{"formula": "C", "sg": "Fd-3m", "case": "O on C's site next to a vacancy of C, charge -1, spin 3/2, about Cs symmetry", "xc": "HSE06 hybrid DFT", "remark": "such values missed their lab check; the ground state is unsure; not corrected for spin contamination", "spin-spin contribution to the zero-field splitting D [MHz]": -1298, "spin-spin ZFS parameter abs(ESS) [MHz]": 246}
{"formula": "Si", "case": "C(i)–Au(Si) complex, q = 0, S = 3/2, approximate Cs symmetry", "xc": "r²SCAN on HSE06 geometries", "remark": "such values missed their lab check; a state with opposed spins is lower; the ground state is unsure; not corrected for spin contamination; values under 150 MHz may be the supercell's", "spin-spin contribution to the zero-field splitting D [MHz]": -381, "spin-spin ZFS parameter abs(ESS) [MHz]": 71}
{"formula": "low quartz (SiO2)", "case": "N(O)–B(Si) complex, Q = 0, S = 1, ~C1", "xc": "HSE06 hybrid DFT", "remark": "such values missed their lab check; the ground state is unsure; HSE06, which gave the structure, may spread the hole too far; not corrected for spin contamination; values under 150 MHz may be the supercell's", "spin-spin contribution to the zero-field splitting D [MHz]": 49081, "spin-spin ZFS parameter abs(ESS) [MHz]": 133}
{"formula": "β-SiC", "case": "point defect B(C), 3C structure, net charge +1, electron spin 1, approximate point group C3v", "xc": "PBEsol on HSE06 geometries", "remark": "such values missed their lab check; the ground state is unsure; not corrected for spin contamination", "spin-spin contribution to the zero-field splitting D [MHz]": 2011, "spin-spin ZFS parameter abs(ESS) [MHz]": 0.00}
{"formula": "Al1 N1", "case": "point defect Si(N), charge state +1, S = 1, approximately Cs symmetry", "xc": "HSE06 hybrid DFT", "remark": "such values missed their lab check; not corrected for spin contamination", "spin-spin contribution to the zero-field splitting D [MHz]": 4510, "spin-spin ZFS parameter abs(ESS) [MHz]": 179}
{"formula": "MgO", "sg": "Fm-3m", "case": "P on O's site, charge +1, spin 1, about D3d symmetry", "xc": "r²SCAN on HSE06 geometries", "remark": "such values missed their lab check; not corrected for spin contamination", "spin-spin contribution to the zero-field splitting D [MHz]": 7758, "spin-spin ZFS parameter abs(ESS) [MHz]": 0.00}